DFT results

compound  symmetry  functional  remark  E_f [eV atom⁻¹]
NbWO5  Amm2  DFT (PBEsol)  -  -2.38
Ca2Rh3Li  R-3m  HSE06 hybrid DFT  -  -0.42
Zn3BeSe4  Pm, No. 6  DFT (PBEsol)  -  -0.68
BAl3N2As2  Cm  r2SCAN meta-GGA  -  -0.65
AlGa2NSb2  P3m1, No. 156  MS-PBEl  -  0.23
AlGa5P2As4  R3, No. 146  r2SCAN+D3(BJ)  doubtful: it includes the strain energy of another functional's geometry  -0.48
Ag3PdN  Pm-3m, No. 221  DFT-LDA  -  0.42
Ga2Mg2Se3Te2  P-3m1, No. 164  DFT-LDA  -  -0.78
TiZr2GeO8  Imm2, No. 44  DFT-LDA  doubtful: it includes the strain energy of another functional's geometry  -3.19
In4PAs2Sb  P-4m2, No. 115  DFT-LDA  -  -0.16
InAl3AsBi3  R3m, No. 160  HSE06 hybrid DFT  doubtful: it includes the strain energy of another functional's geometry  -0.11
Ti2SrBaN4  I-4, No. 82  WC  doubtful: it includes the strain energy of another functional's geometry  -1.38